DFT results

ωB97M-V without VV10//ωB97X-D3(BJ) gives gaseous Ti(NH2)2(NMe2)2 (name: diamidobis(dimethylamido)titanium) a dipole moment μ of 0.43 D.
PBE0-D3(BJ)//ωB97X-D3(BJ) predicts that WSCl3 → WCl3 + S (gas phase) (remark: not checked against measurements) has a BDE(0 K) of 4.90 eV.
ωB97M-V//ωB97X-D3(BJ) predicts that SnH3F → SnH2F + H (gas phase) (remark: not checked against measurements) has a BDE(0 K) of 3.17 eV.
B2GP-PLYP-D3(BJ)//ωB97X-D3(BJ) predicts that CF3CFCFO⁻ formation by electron attachment to gas-phase C2F5COF with loss of a neutral fluorine atom (parent molecule: pentafluoropropionyl fluoride) (remark: not checked against measurements) has an Eth (thermochemical, 0 K) of 1.48 eV.
RPBE gives the Si monovacancy on C49 TiSi2(010) with Si termination (unreconstructed surface, lowest-energy termination) (remark: the same calculation in r2SCAN missed its lab check on pure metals' adatoms; this ideal face wouldn't be stable in equilibrium) a migration barrier along [100] of 0.46 eV, a Q∥ (E_f + Em) for diffusion parallel to [100], stoichiometric crystal at 300 °C of 0.78 eV, a diffusion barrier Em perpendicular to [100] of 0.59 eV, a diffusion activation energy normal to [100], including the defect formation energy, for the stoichiometric crystal at 300 °C of 0.91 eV and a migration energy barrier Em across [100] with respect to the path's lowest metastable configuration of 0.45 eV.
B2GP-PLYP-D3(BJ)//ωB97X-D3(BJ) predicts that gaseous MoEtCl3 (name: trichloro(ethyl)molybdenum) (remark: the singlet is spin-contaminated, so the true gap is probably about twice this) has a singlet energy relative to the triplet (without ZPE) of 0.38 eV.
PBE0-D3(BJ)//ωB97X-D3(BJ) gives the gas-phase electron-impact dissociative ionization e + SF3 → SF2⁺ + F + 2e (remark: not checked against measurements) an Eth (thermochemical, 0 K) of 12.48 eV.
r2SCAN+rVV10 predicts that the reaction SiHCl* → Si* + HCl(g) (elimination from an adsorbed fragment; the group's Cl leaves with one of its own H atoms) bridging the two atoms of one dimer (Si and Si) on Si(001) 2×1 surface without co-adsorbates (in-plane supercell area 2.36 nm²) (remark: not checked against measurements) has a ΔE_rxn (separated products) of 2.62 eV.
r2SCAN-D4//ωB97X-D3(BJ) predicts that the gas-phase dissociative electron attachment e⁻ + MoCp(OH) → Mo(OH)⁻ + Cp (remark: not checked against measurements) has an Eth (thermochemical, 0 K) of 3.29 eV.
ωB97M-V//PBE0-D3(BJ) gives the gas-phase reaction Zr(MeCp)2Me(OMe) + HF → Zr(MeCp)2F(OMe) + CH4 (remark: not checked against measurements) a molar enthalpy of reaction, Δ_rH_m, at 298 K of -208.9 kJ/mol, a Gibbs free energy change of the reaction at 298 K and 1 bar of -209 kJ/mol, a Gibbs free energy change of the reaction at 500 K and 1 bar of -209 kJ/mol and a Gibbs free energy change of the reaction at 700 K and 1 bar of -207 kJ/mol.
DFT-r2SCAN gives the 4H polytype of SiC (P6₃mc) with antimony substituted for 2.78% of its carbon atoms (1.3×10²¹ dopants per cm³) (neutral dopant in a periodic supercell, hexagonal site with 4 Si neighbors, undoped r2SCAN lattice parameters, 3m site symmetry, without SOC) (remark: not checked against measurements; another form is close in energy, and other methods may prefer it) a zone-folding-corrected Fermi velocity ratio vF(doped)/vF(undoped band) of 0.97, a spectral weight of the band crossing EF after unfolding of 71 %, a projection of the band onto Sb atoms at the Fermi surface of 5.4 % and a replaced-atom character of the undoped band at the Fermi surface of 0.7 %.
one-shot HSE06 on r2SCAN+rVV10 orbitals and geometries predicts that a free-standing (001) slab of nonpolar orthorhombic (Pbcn) ZrO2 with 6 cation layers (Miller indices referred to a 5.0 × 5.6 × 5.2 Å cell, 1 H2O adsorbed per 28 Å² surface cell on each side) (remark: not checked against measurements) has a ΔE_bulk of the parent phase relative to the m-phase (P21/c) of 108.6 meV per cation.
DFT-r2SCAN predicts that an O atom (bonded to 1 In and 2 Zn; to 1 In and 3 Zn without the defect; 2.97 Å from the defect) at an O vacancy (charge 0; the missing O was bonded to 3 In and 1 Zn; nearest metals In at 2.0 Å, In at 2.4 Å, Zn at 2.6 Å, In at 2.8 Å and Zn at 3.4 Å) in amorphous indium zinc oxide with an atomic In:Zn ratio of 1:1 (remark: not checked against measurements; a learned potential made the glass; with the core hole its sign may differ) has an initial-state chemical shift of the O 1s binding energy from its mean in the defect-free film of -0.41 eV and an O 1s binding energy shift in the initial-state approximation, relative to the same atom without the defect of -0.52 eV.
binary-encounter-Bethe (BEB) theory on Hartree-Fock orbitals with an ωB97M-V threshold gives gaseous SiH2FI (name: fluoroiodosilane) (remark: not checked against measurements) a peak electron-impact total ionization cross section (TICS) of 9.19 Å² and an electron kinetic energy at the ionisation cross-section peak (E_peak) of 65 eV.
CCSD(T)//ωB97X-D3(BJ) gives gaseous ZnEt(vinyl) (name: ethyl(vinyl)zinc) (remark: not checked against measurements; the ion is at best metastable) an adiabatic electron affinity Eea of -0.37 eV and an E(neutral) − E(anion) at the anion's equilibrium geometry of 0.29 eV.
HSE06 ΔSCF on r2SCAN geometries gives an O atom (of a hydroxyl; neighbours Ga at 1.84 Å (which has 4 O), Zn at 2.00 Å (4 O); H at 0.982 Å; 0.98 Å from the defect) at interstitial H (charge +1; as a hydroxyl; nearest metals Ga at 2.3 Å, Zn at 2.6 Å, Zn at 2.8 Å, Ga at 3.3 Å and In at 3.5 Å) in a-InGaZnO4 (low density, 5.24 g/cc) (remark: a learned potential made the glass; without the cell's charged background, about 0.2 eV higher per unit of positive charge) an O 1s core-level binding energy shift relative to the O average in the defect-free film of 1.89 eV.